Task: estimate the RPBE ΔSCF on r²SCAN+rVV10 geometries result for a surface Mo atom (bonded to 10 Mo, and to Nb and Cl of the adsorbate; 0.1 Å above the adsorbate-free surface's top heavy atom; one of 4 alike) beside reacted NbCl5 (split into Cl2Nb (on Mo) and 3 × Cl (on Mo)) on clean Mo(110) surface (surface coverage 0.89 nm⁻²) (remark: its lab check passed, but had no case like this; other products may be lower).
Answer: core-level Mo 3d5/2 binding energy (from the Fermi level, calibrated to one measured line) 227.74 eV and core-level Mo 3d5/2 binding-energy shift (relative to the substrate's own line) -0.16 eV